Simulation summary

We ran r2SCAN-D4//ωB97X-D3(BJ) on the reaction SnH₃(OH)(g) → SnH₂(OH)(g) + H(g) (remark: not checked against measurements) and found that its bond strength (BDE, 0 K) is 3.00 eV.